DFT results

According to r2SCAN, KSr₂Be₂BC₆O₁₈ (C2, No. 5) has a volumetric mass density of 2.90 g/cm³, an E_compound − E_competing phases of 38 meV per atom and a cohesive energy per atom of 5.92 eV/atom. According to r2SCAN, CoNi6Ga (P4/mmm) has a volumetric mass density of 9.19 g/cm³, an E_compound − E_competing phases of 12 meV per atom, a cohesive energy per atom of 4.57 eV/atom and a DOS at EF of 0.69 per eV per atom. At the r2SCAN level, HfAg₂GeO₅ (Pnma, No. 62) shows a volumetric mass density of 8.25 g/cm³, an E_compound − E_competing phases of 30 meV per atom and a cohesive energy per atom of 5.26 eV/atom. At the r2SCAN+rVV10 level, MgPdBi2 (P-3m1) shows a volumetric mass density of 9.28 g/cm³, an E_compound − E_competing phases of 83 meV per atom, a cohesive energy per atom of 3.12 eV/atom and a DOS at EF of 0.37 per eV per atom. At the r2SCAN level, GeIr₂O₅ (Cmcm, No. 63) shows a volumetric mass density of 9.12 g/cm³, an E_compound − E_competing phases of 227 meV per atom, a cohesive energy per atom of 5.03 eV/atom and a DOS at EF of 0.34 per eV per atom. At the r2SCAN+rVV10 level, GeO (Cmcm, No. 63) (spin-paired calculation) shows a volumetric mass density of 4.59 g/cm³ and a cohesive energy per atom of 4.51 eV/atom. According to B3LYP, Ti₃AlTbCa₃O₁₂ (Ia3̄, No. 206) has a volumetric mass density of 4.10 g/cm³ and an E_compound − E_competing phases of 45 meV per atom. At the r2SCAN level, Sc3B (P-3m1) shows a volumetric mass density of 3.15 g/cm³, an E_compound − E_competing phases of 36 meV per atom, a cohesive energy per atom of 4.87 eV/atom and a DOS at EF of 0.64 per eV per atom. At the r2SCAN level, VTi₂Li₂N₅ (P1̄, No. 2) shows a volumetric mass density of 3.56 g/cm³, an E_compound − E_competing phases of 17 meV per atom and a cohesive energy per atom of 5.47 eV/atom. According to r2SCAN+rVV10, In₂SbTe₂ (C2/m, No. 12) has a volumetric mass density of 6.22 g/cm³, an E_compound − E_competing phases of 24 meV per atom and a cohesive energy per atom of 2.95 eV/atom. At the r2SCAN level, W₂V₅B₄C₅ (P6̄m2, No. 187) (spin-paired calculation) shows a volumetric mass density of 8.52 g/cm³, a cohesive energy per atom of 6.89 eV/atom and a DOS at EF of 0.426 per eV per atom. According to r2SCAN+U, InCoCuO₄ (P4₁22, No. 91) has a volumetric mass density of 6.62 g/cm³ and an E_compound − E_competing phases of 124 meV per atom. According to r2SCAN+U, ZnNiO3 (R-3) has a volumetric mass density of 6.10 g/cm³. According to r2SCAN+U, Au₂Mn₂O₅ (C2/m, No. 12) has a volumetric mass density of 7.63 g/cm³ and an E_compound − E_competing phases of 93 meV per atom. At the r2SCAN level, orthorhombic MgSiN₂ (Pna2₁, No. 33) shows a volumetric mass density of 3.15 g/cm³, an E_compound − E_competing phases of -215 meV per atom and a cohesive energy per atom of 5.36 eV/atom. When MgSiN2 (Pna21) is measured, the density is 3140 kg/m³ (ceramic, 300 K). At the r2SCAN+rVV10 level, MnCrAsF (Pmmn, No. 59) shows a volumetric mass density of 5.19 g/cm³, an E_compound − E_competing phases of 185 meV per atom, a cohesive energy per atom of 3.92 eV/atom and a DOS at EF of 0.31 per eV per atom.